DFT results

## Ir(EtCp)(CO)2 adsorbed on Ir(111) precovered with 7.4 O per nm², 1.61 nm² cell
rev-vdW-DF2 results
shortest bond from adsorbate Ir to surface Ir: 2.56 Å
shortest bond from adsorbate C to surface Ir: 2.04 Å
longest C-C bond length within the adsorbate: 1.53 Å
longest Ir-C bond length within the adsorbate: 2.19 Å
longest C-O bond length within the adsorbate: 1.18 Å